DFT results

compound	symmetry	case	functional	remark	ionization potential [eV]
AgBaSF(100)	#129	12.6 Å film	HISS	-	4.78
Sr3SSe2(11-20)	#164	10.8 Å film	LDA	-	3.79
VZn2O4(100)	#12	10.2 Å film	HSE06	-	6.62
monoclinic iron(III) arsenate(010)	-	12.2 Å film	PBEsol	not the ground state	6.60